Computed values

compound	theory	remark	result
4H polytype of SiC containing 10^20.5 Al dopant atoms/cm³ after growth at 2200 °C in a 10^−1 bar hydrogen ambient with anion share 0.9	HSE06 defect energies in mass action	hydrogen from H2 or its compound with the anion, whichever gives it the lower chemical potential	log10 of the holes per cm³ 19.74; supersaturation 0.219 eV
ZnTe, doped with 10^16.5 cm⁻³ P, grown at 900 °C with anion share 0	our DFT code (r2SCAN)	-	log10 of the holes per cm³ 17.47; log10 of the compensating charge per cm³ 12.82; supersaturation -1.50 eV
diamond (C) with 10^20.03 cm⁻³ of boron incorporated during growth at 1700 °C	our DFT code (r2SCAN)	-	log10 of the holes per cm³ 19.64; log10 of the solubility per cm³ 20.28; supersaturation -0.231 eV
Ge, doped with 10^19.75 cm⁻³ Ga, grown at 700 °C	VASP (PBEsol with hybrid band edges)	-	log10 of the holes per cm³ 19.75; log10 of the solubility per cm³ 20.49; supersaturation -0.416 eV
niobium-doped WS2 with a dopant concentration of 10^20.7 cm⁻³, annealed at 425 °C after growth at 925 °C, an anion share of 0.8 and a hydrogen partial pressure of 10^−3.5 bar	our DFT code (r2SCAN)	hydrogen from H2 or its compound with the anion, whichever gives it the lower chemical potential	log10 of the holes per cm³ 20.70; acceptor level 0.110 eV; supersaturation -0.0442 eV